amorphous indium-gallium oxide (1:1 In:Ga), Ga atom (bonded to 4 O at 1.81 to 1.86 Å), defect-free, quenched sample 6 | HSE06 on r2SCAN geometries (remark: such values missed their lab check; a learned potential made the glass) | quadrupole coupling C_Q of ⁷¹Ga 15.8 MHz
amorphous In-Ga oxide (In:Ga = 2:1), Ga atom (bonded to 4 O; 3.93 Å from the defect) at interstitial H (charge +1; as a hydroxyl; nearest metals In at 2.3 Å, In at 2.5 Å, In at 2.8 Å, In at 2.8 Å and In at 2.8 Å) | r2SCAN (remark: such values missed their lab check; a learned potential made the glass) | quadrupole coupling C_Q of ⁷¹Ga 14.0 MHz | field-gradient asymmetry η 0.39
In-Ga-Zn oxide (amorphous, 3:2:1 metal atomic ratio), Ga atom (bonded to 5 O; 3.97 Å from the defect) at an O vacancy (charge 0; the missing O was bonded to 3 In and 1 Ga; nearest metals Ga at 1.6 Å, In at 2.0 Å, In at 2.6 Å, In at 2.6 Å and In at 3.6 Å) | HSE06 on r2SCAN geometries (remark: such values missed their lab check; a learned potential made the glass) | quadrupole coupling C_Q of ⁷¹Ga -14.5 MHz
In-Ga-Zn oxide (amorphous, 1:4:1 metal atomic ratio), Ga atom (bonded to 4 O at 1.82 to 1.87 Å) (the lower in coupling of 2 such), defect-free, quenched sample 8 | r2SCAN (remark: such values missed their lab check; a learned potential made the glass) | quadrupole coupling C_Q of ⁷¹Ga -4.8 MHz | field-gradient asymmetry η 0.87
amorphous In-Ga oxide (In:Ga = 1:5), Ga atom (bonded to 4 O; 3.32 Å from the defect) at an O vacancy holding one H (charge -1; as H on metal; the missing O was bonded to 1 In and 2 Ga; nearest metals Ga at 1.8 Å, In at 2.1 Å, Ga at 2.1 Å, Ga at 3.4 Å and Ga at 3.6 Å) | r2SCAN (remark: such values missed their lab check; a learned potential made the glass; metals trap two of the electrons, and in HSE06 such forms are almost never as stable as charge +1) | quadrupole coupling C_Q of ⁷¹Ga -17.2 MHz | field-gradient asymmetry η 0.70
amorphous Ga-Zn oxide (Ga:Zn = 1:2), Ga atom (neighbours O at 1.81, 1.84, 1.89 and 1.96 Å; nearest metal Zn at 2.78 Å; 2.93 Å from the defect) at interstitial H (charge +1; as a hydroxyl; nearest metals Ga at 2.4 Å, Zn at 2.5 Å, Zn at 2.6 Å, Zn at 2.8 Å and Ga at 2.9 Å) | LAK on r2SCAN geometries (remark: such values missed their lab check; a learned potential made the glass; includes a lasting rearrangement of the glass) | quadrupole coupling C_Q of ⁷¹Ga 37.0 MHz | field-gradient asymmetry η 0.21
amorphous indium-gallium oxide (3:1 In:Ga), Ga atom (bonded to 4 O; to 5 O without the defect; 3.59 Å from the defect) at an O vacancy (charge +2; the missing O was bonded to 2 In and 2 Ga; nearest metals Ga at 2.2 Å, Ga at 2.3 Å, In at 2.3 Å, In at 2.4 Å and Ga at 3.6 Å) | HSE06 on r2SCAN geometries (remark: such values missed their lab check; a learned potential made the glass) | quadrupole coupling C_Q of ⁷¹Ga 23.5 MHz
amorphous indium-gallium oxide (1:2 In:Ga), Ga atom (with a share of the trapped electrons; neighbours O at 1.89, 1.91 and 2.04 Å; nearest metal In at 2.59 Å; 2.1 Å from the defect) at an O vacancy (charge 0; the missing O was bonded to 3 In and 1 Ga; nearest metals In at 1.7 Å, Ga at 2.1 Å, In at 2.3 Å, In at 2.4 Å and Ga at 3.0 Å) | r2SCAN (remark: such values missed their lab check; a learned potential made the glass; the sign means little, as η is near 1) | quadrupole coupling C_Q of ⁷¹Ga -22.9 MHz | field-gradient asymmetry η 0.94
In-Ga-Zn oxide (amorphous, 1:3:2 metal atomic ratio), Ga atom (bonded to 5 O at 1.83 to 2.21 Å), defect-free, quenched sample 6 | HSE06 on r2SCAN geometries (remark: such values missed their lab check; a learned potential made the glass) | quadrupole coupling C_Q of ⁷¹Ga 11.9 MHz
In-Ga-Zn oxide (amorphous, 5:1:3 metal atomic ratio), Ga atom (with a share of the trapped electrons; neighbours O at 1.88, 1.95 and 1.97 Å; nearest metal In at 2.64 Å; 4.63 Å from the defect) at interstitial H (charge -1; as a hydroxyl; nearest metals Zn at 2.6 Å, Zn at 2.6 Å, In at 2.6 Å, In at 2.6 Å and Ga at 2.7 Å) | LAK on r2SCAN geometries (remark: such values missed their lab check; a learned potential made the glass; metals trap two of the electrons, and in HSE06 such forms are almost never as stable as charge +1; includes a lasting rearrangement of the glass) | quadrupole coupling C_Q of ⁷¹Ga -22.4 MHz | field-gradient asymmetry η 0.27
In-Ga-Zn oxide (amorphous, 2:3:1 metal atomic ratio), Ga atom (bonded to 4 O at 1.84 to 1.95 Å), defect-free, quenched sample 6 | r2SCAN (remark: such values missed their lab check; a learned potential made the glass) | quadrupole coupling C_Q of ⁷¹Ga 17.4 MHz | field-gradient asymmetry η 0.41
amorphous gallium-zinc oxide (5:1 Ga:Zn), Ga atom (bonded to 4 O; 3.96 Å from the defect) at interstitial H (charge -1; as H on metal; nearest metals Ga at 1.7 Å, Zn at 1.7 Å, Ga at 3.0 Å, Ga at 3.1 Å and Ga at 3.2 Å) | LAK on r2SCAN geometries (remark: such values missed their lab check; a learned potential made the glass; usually not the lowest form at this charge; includes a lasting rearrangement of the glass) | quadrupole coupling C_Q of ⁷¹Ga 15.5 MHz
amorphous gallium-zinc oxide (2:1 Ga:Zn), Ga atom (bonded to 4 O; 3.44 Å from the defect) at an O vacancy with one H 3.4 Å away (charge +1; as H on metal; the missing O was bonded to 2 Ga and 1 Zn; the metals nearest to the vacant site are Ga at 1.7 Å, Ga at 2.0 Å, Zn at 2.1 Å, Ga at 3.3 Å and Zn at 3.4 Å) | LAK on r2SCAN geometries (remark: such values missed their lab check; a learned potential made the glass) | quadrupole coupling C_Q of ⁷¹Ga 15.2 MHz
amorphous gallium-zinc oxide (1:1 Ga:Zn), Ga atom (bonded to 4 O; 3.65 Å from the defect) at an O vacancy holding one H (charge +1; as H on metal; the missing O was bonded to 2 Ga and 1 Zn; nearest metals Ga at 1.8 Å, Zn at 2.0 Å, Ga at 2.8 Å, Ga at 3.5 Å and Ga at 3.6 Å) | HSE06 on r2SCAN geometries (remark: such values missed their lab check; a learned potential made the glass) | quadrupole coupling C_Q of ⁷¹Ga -16.9 MHz
amorphous InGaZnO4 of low density (5.24 g/cm³), Ga atom (bonded to 5 O; to 4 O without the defect; 2.45 Å from the defect) at interstitial H (charge +1; as a hydroxyl; nearest metals Ga at 2.4 Å, Ga at 2.6 Å, In at 2.8 Å, In at 3.1 Å and Zn at 3.3 Å) | LAK on r2SCAN geometries (remark: such values missed their lab check; a learned potential made the glass; includes a lasting rearrangement of the glass; the sign means little, as η is near 1) | quadrupole coupling C_Q of ⁷¹Ga 15.6 MHz
In-Ga-Zn oxide (amorphous, 1:3:6 metal atomic ratio), Ga atom (bonded to 4 O at 1.82 to 1.89 Å) (the lower in coupling of 2 such), defect-free, quenched sample 7 | HSE06 on r2SCAN geometries (remark: such values missed their lab check; a learned potential made the glass) | quadrupole coupling C_Q of ⁷¹Ga 13.7 MHz
In-Ga-Zn oxide (amorphous, 1:1:2 metal atomic ratio), Ga atom (with a share of the trapped electrons; neighbours O at 1.87, 1.90 and 1.90 Å; nearest metal Zn at 2.42 Å; 1.63 Å from the defect) at an O vacancy with one H 3.4 Å away (charge -1; as H on metal; the missing O was bonded to 1 Ga and 3 Zn; the metals nearest to the vacant site are Zn at 1.5 Å, Ga at 1.6 Å, Zn at 2.8 Å, Zn at 3.3 Å and Zn at 3.4 Å) | r2SCAN (remark: such values missed their lab check; a learned potential made the glass; metals trap two of the electrons, and in HSE06 such forms are almost never as stable as charge +1) | quadrupole coupling C_Q of ⁷¹Ga -19.7 MHz | field-gradient asymmetry η 0.68
Ga₂O₃ in the amorphous state, Ga atom (bonded to 5 O; to 4 O without the defect; 3.81 Å from the defect) at an O vacancy holding two H (charge 0; as two H on metals; the missing O was bonded to 3 Ga; nearest metals Ga at 1.7 Å, Ga at 2.1 Å, Ga at 2.9 Å, Ga at 3.2 Å and Ga at 3.5 Å) | LAK on r2SCAN geometries (remark: such values missed their lab check; a learned potential made the glass) | quadrupole coupling C_Q of ⁷¹Ga -26.7 MHz
In-Ga-Zn oxide (amorphous, 1:2:1 metal atomic ratio), Ga atom (bonded to 5 O; 2.92 Å from the defect) at interstitial H (charge +1; as a hydroxyl; nearest metals Ga at 2.3 Å, In at 2.6 Å, Ga at 2.8 Å, Ga at 2.8 Å and Ga at 2.9 Å) | LAK on r2SCAN geometries (remark: such values missed their lab check; a learned potential made the glass) | quadrupole coupling C_Q of ⁷¹Ga -15.5 MHz
In-Ga-Zn oxide (amorphous, 2:1:1 metal atomic ratio), Ga atom (bonded to 4 O; 3.14 Å from the defect) at interstitial H (charge -1; as a hydroxyl; nearest metals Ga at 2.4 Å, In at 2.5 Å, Ga at 2.7 Å, Zn at 2.7 Å and In at 2.7 Å) | r2SCAN (remark: such values missed their lab check; a learned potential made the glass; metals trap two of the electrons, and in HSE06 such forms are almost never as stable as charge +1; includes a lasting rearrangement of the glass) | quadrupole coupling C_Q of ⁷¹Ga -16.2 MHz | field-gradient asymmetry η 0.80
In-Ga-Zn oxide (amorphous, 3:1:1 metal atomic ratio), Ga atom (neighbours O at 1.83, 1.88 and 1.88 Å; H at 1.63 Å; nearest metal Ga at 3.14 Å; 1.63 Å from the defect) at an O vacancy holding two H (charge 0; as two H on metals; the missing O was bonded to 2 In and 1 Ga; nearest metals In at 1.8 Å, Ga at 2.0 Å, In at 2.9 Å, Zn at 3.1 Å and In at 3.3 Å) | LAK on r2SCAN geometries (remark: such values missed their lab check; a learned potential made the glass; includes a lasting rearrangement of the glass) | quadrupole coupling C_Q of ⁷¹Ga 8.3 MHz | field-gradient asymmetry η 0.83
amorphous gallium-zinc oxide (1:5 Ga:Zn), Ga atom (with a share of the trapped electrons; neighbours O at 1.89, 1.91 and 1.92 Å; nearest metal Zn at 2.68 Å; 1.46 Å from the defect) at an O vacancy (charge 0; the missing O was bonded to 1 Ga and 2 Zn; nearest metals Ga at 1.5 Å, Zn at 1.5 Å, Zn at 1.8 Å, Ga at 3.1 Å and Zn at 3.2 Å) | LAK on r2SCAN geometries (remark: such values missed their lab check; a learned potential made the glass) | quadrupole coupling C_Q of ⁷¹Ga -17.1 MHz | field-gradient asymmetry η 0.49
In-Ga-Zn oxide (amorphous, 5:1:6 metal atomic ratio), Ga atom (bonded to 4 O; 2.67 Å from the defect) at interstitial H (charge +1; as a hydroxyl; nearest metals Zn at 2.4 Å, Zn at 2.4 Å, In at 2.6 Å, Ga at 2.7 Å and In at 2.9 Å) | LAK on r2SCAN geometries (remark: such values missed their lab check; a learned potential made the glass) | quadrupole coupling C_Q of ⁷¹Ga 7.7 MHz